Task: estimate the r²SCAN+rVV10 result for FE Hf0.5Zr0.5O2(001) (Pca2_1) between Si-terminated CoSi2(001) plates with no voltage across them (8 cation planes thick, ordered alloy, fluorite-type CoSi2 strained to fit the film, abrupt single-domain model, polarization counted from cubic fluorite, with 1/2 O removed and 1/2 N added for each outermost cation at its top interface, polarized toward the top interface, at the interface that the polarization points away from) (remark: not checked against measurements; the electrode is strained by up to 5.1%).
Answer: number of contacts per unit area between film O and electrode Si atoms 7.6 per nm², shortest O(film)–Si(electrode) distance 1.67 Å, mean interfacial bond length between film O and electrode Si 1.67 Å, number of contacts per unit area between film Zr and electrode Si atoms 7.6 per nm², shortest Zr(film)–Si(electrode) distance 3.18 Å and mean interfacial bond length between film Zr and electrode Si 3.28 Å